First-principles data

amorphous SiO2 with 4.1 OH per nm², bis(ethylcyclopentadienyl)ruthenium adsorbed on a full inhibitor layer of butyl(dimethylamino)dimethylsilane (bound by SiMe2(nBu)(NMe2) + H* → SiC6H15* + C2H7N; 2.1 per nm²), less one molecule per cell,, 1.45 nm² cell by transition-state theory on rev-vdW-DF2//r2SCAN+rVV10 (remark: not checked against measurements; one patch of a glass that a learned potential made; the slab has a lower form; with estimated vibrations) -> kB T² d ln k_des/dT for molecular desorption at 250 °C 0.89 eV, log10 k_des (k_des in s⁻¹) for desorption of the intact molecule at 150 °C 7.6, log10 k_des (k_des in s⁻¹) for desorption of the intact molecule at 250 °C 9.7, log10 k_des (k_des in s⁻¹) for desorption of the intact molecule at 350 °C 11.0
Ru(0001) (clean surface), MoCl5 adsorbed on a full inhibitor layer of butanal (bound by butanal → C4H7O* + ½ H2; 3.8 per nm²), less one molecule per cell,, lateral cell area: 1.57 nm² by transition-state theory on optB88-vdW//r2SCAN+rVV10 (remark: not checked against measurements; the inhibitors move aside, over an unknown barrier; with estimated vibrations) -> kB T² d ln k_des/dT for molecular desorption at 400 °C 3.64 eV, log10 k_des (k_des in s⁻¹) for desorption of the intact molecule at 250 °C -16.5, log10 k_des (k_des in s⁻¹) for desorption of the intact molecule at 400 °C -8.6, log10 k_des (k_des in s⁻¹) for desorption of the intact molecule at 550 °C -3.7
amorphous Si3N4 with surface densities of 4.3 NH2 and 4.3 NH per nm², H2 adsorbed on a full inhibitor layer of butanoic acid (bound by nPrCOOH + NH2* → C4H7O2* + NH3; 4.3 per nm²), lateral cell area: 1.16 nm² by transition-state theory on HSE06-D3(BJ)//r2SCAN+rVV10 (remark: r2SCAN+rVV10 missed its lab check on layers' densities and losses; one patch of a glass that a learned potential made; the slab has a lower form) -> kB T² d ln k_des/dT for molecular desorption at 250 °C 0.02 eV, log10 k_des (k_des in s⁻¹) for desorption of the intact molecule at 150 °C 12.4, log10 k_des (k_des in s⁻¹) for desorption of the intact molecule at 250 °C 12.5, log10 k_des (k_des in s⁻¹) for desorption of the intact molecule at 350 °C 12.5, log10 k_des (k_des in s⁻¹) for desorption of the intact molecule at 450 °C 12.5
bare WC(0001), ending in W, bis(ethylcyclopentadienyl)ruthenium adsorbed on a full inhibitor layer of aniline (bound by aniline → C6H6N* + ½ H2; 3.4 per nm²), lateral cell area: 0.88 nm² by transition-state theory on rev-vdW-DF2//r2SCAN+rVV10 (remark: not checked against measurements; crowded by its periodic images; with estimated vibrations) -> kB T² d ln k_des/dT for molecular desorption at 250 °C 0.83 eV, log10 k_des (k_des in s⁻¹) for desorption of the intact molecule at 150 °C 8.4, log10 k_des (k_des in s⁻¹) for desorption of the intact molecule at 250 °C 10.3, log10 k_des (k_des in s⁻¹) for desorption of the intact molecule at 350 °C 11.5
Mo(110) (clean surface), MoOF4 adsorbed on a full inhibitor layer of (dimethylamino)trimethylsilane (bound by SiMe3(NMe2) → SiC5H14N* + ½ H2; 2.0 per nm²), less one molecule per cell,, lateral cell area: 1.54 nm² by transition-state theory on optB88-vdW//r2SCAN+rVV10 (remark: not checked against measurements; with estimated vibrations) -> kB T² d ln k_des/dT for molecular desorption at 400 °C 3.84 eV, log10 k_des (k_des in s⁻¹) for desorption of the intact molecule at 250 °C -19.8, log10 k_des (k_des in s⁻¹) for desorption of the intact molecule at 400 °C -11.5, log10 k_des (k_des in s⁻¹) for desorption of the intact molecule at 550 °C -6.3
W(110) (clean surface), MoO2Cl2 adsorbed on a full inhibitor layer of pyridine (bound by pyridine → C5H4N* + ½ H2; 4.7 per nm²), less one molecule per cell,, lateral cell area: 1.48 nm² by transition-state theory on r2SCAN+rVV10 (remark: not checked against measurements; it binds more strongly between the inhibitors; the adsorbed precursor has a lower state, perhaps behind a barrier; the inhibitors move aside, over an unknown barrier; with estimated vibrations) -> kB T² d ln k_des/dT for molecular desorption at 400 °C 2.69 eV, log10(ν_des / s⁻¹) for desorption of the intact molecule at 400 °C 18.0, log10 k_des (k_des in s⁻¹) for desorption of the intact molecule at 250 °C -7.9, log10 k_des (k_des in s⁻¹) for desorption of the intact molecule at 400 °C -2.1, log10 k_des (k_des in s⁻¹) for desorption of the intact molecule at 550 °C 1.5
amorphous Al2O3 with 7.2 OH per nm², MoCl5 adsorbed on a full inhibitor layer of trichloro(propyl)silane (bound by Si(nPr)Cl3 + H* → SiC3H7Cl2* + HCl; 2.7 per nm²), less one molecule per cell,, 1.11 nm² cell by transition-state theory on optB88-vdW//r2SCAN+rVV10 (remark: not checked against measurements; one patch of a glass that a learned potential made; the slab has a lower form; with estimated vibrations) -> kB T² d ln k_des/dT for molecular desorption at 400 °C 1.43 eV, log10 k_des (k_des in s⁻¹) for desorption of the intact molecule at 250 °C 4.5, log10 k_des (k_des in s⁻¹) for desorption of the intact molecule at 400 °C 7.6, log10 k_des (k_des in s⁻¹) for desorption of the intact molecule at 550 °C 9.6
clean TiN (100) facet, MoO2Cl2 adsorbed on a full inhibitor layer of hexanethiol (bound by HexSH → C6H13S* + ½ H2; 5.6 per nm²), less one molecule per cell,, lateral cell area: 1.78 nm² by transition-state theory on rev-vdW-DF2//r2SCAN+rVV10 (remark: not checked against measurements; with estimated vibrations) -> kB T² d ln k_des/dT for molecular desorption at 400 °C 2.61 eV, log10 k_des (k_des in s⁻¹) for desorption of the intact molecule at 250 °C -6.1, log10 k_des (k_des in s⁻¹) for desorption of the intact molecule at 400 °C -0.5, log10 k_des (k_des in s⁻¹) for desorption of the intact molecule at 550 °C 3.1